Formula & System & Method & Result \\
\hline
Pca2₁ HfO2 with 6.25% Ba on cation sites, compensated by vacancies on 3.12% of O sites & clamped to the polar phase's (111) plane at 0% biaxial strain, in its own lowest orientation, one quasi-random Hf30Ba2O62 cell & r2SCAN+rVV10 & average Bader charge per Ba atom 1.53 e; average Bader charge per Hf atom 2.72 e; average Bader charge per O atom -1.36 e \\
orthorhombic antipolar ZrO2 (space group No. 61, Pbca) containing barium on 3.12% and tungsten on 3.12% of its cation sites & stress-free, one quasi-random Zr30BaWO64 cell & r2SCAN+rVV10 & average Bader charge per Ba atom 1.54 e; average Bader charge per Zr atom 2.69 e; average Bader charge per W atom 3.13 e; average Bader charge per O atom -1.33 e \\